{"formula": "RhAuBi4", "sg": "C2/m", "xc": "r2SCAN+rVV10", "net magnetization [μ_B/atom]": 0.00}
{"formula": "columbite ferrous niobate", "xc": "r²SCAN", "remark": "the magnetic order is undecided", "net magnetization [μ_B/atom]": 0.44}
{"formula": "Pr4GaGe3", "sg": "Pmm2", "xc": "GGA-PBEsol", "remark": "4f moments left out", "net magnetization [μ_B/atom]": 0.00}
{"formula": "MgNi4O8", "sg": "Imm2", "xc": "r2SCAN+U", "net magnetization [μ_B/atom]": 0.15}
{"formula": "Sn5Se6", "sg": "C2/m", "xc": "optB86b-vdW", "net magnetization [μ_B/atom]": 0.00}
{"formula": "chalcopyrite copper indium disulfide", "xc": "r²SCAN", "net magnetization [μ_B/atom]": 0.00}
{"formula": "Ni3Sn-type LaAl3", "sg": "P63/mmc", "xc": "r²SCAN", "net magnetization [μ_B/atom]": 0.00}
{"formula": "NbO(AsO4)", "sg": "Cc", "xc": "r²SCAN", "net magnetization [μ_B/atom]": 0.00}
{"formula": "ZrSnO4", "sg": "Cmmm", "xc": "GGA-PBEsol", "net magnetization [μ_B/atom]": 0.00}
{"formula": "Cu2GaO2(BO3)", "sg": "P21/c", "xc": "r2SCAN+U", "net magnetization [μ_B/atom]": 0.00}
{"formula": "Zr2CN", "sg": "R-3m", "xc": "optB86b-vdW", "net magnetization [μ_B/atom]": 0.00}
{"formula": "TiSn2O4", "sg": "P42/mbc", "xc": "r2SCAN0", "net magnetization [μ_B/atom]": 0.00}